At the optB86b-vdW on r2SCAN geometries level, Sbᵢ in ZrSi₂ in Cmcm (remark: not checked against measurements; it pushes an atom of Si off its site) shows a solution energy (against bulk Sb) of 4.16 eV.